When an isolated Co adatom on a pseudomorphic Ru monolayer on Ir(111) is calculated with r2SCAN+rVV10 (remark: the added element's arrangement is assumed), the shortest interatomic distance to Ru at the equilibrium adsorption site (lowest in energy) is 2.40 Å, the elevation above the unadsorbed surface's outermost atom at the energetically lowest site is 1.73 Å, the net Bader charge at the lowest-energy adsorption site is 0.22 e, the size of the adatom's Hirshfeld spin moment at its lowest-energy binding site is 2.26 Bohr magnetons and the E(hcp) − E(fcc) is -0.207 eV.